Simulation summary

formula  space group  system  theory  electron affinity [eV]  experiment
Bi2Te3  R-3m  sheet, 1 layer  r²SCAN+rVV10  4.3  Bi2Te3 (R-3m): electron affinity = 5.2 eV
Ag2ReCl6  R-3, #148  two-dimensional crystal, 2-layer  DFT-LDA  5.9  -
SnPtSeS3  -  sheet  PBE0@PBE  4.2  -
GaAlP2  P3m1  (11-20) surface, 9.6 Å film  HSE06@PBE  3.7  -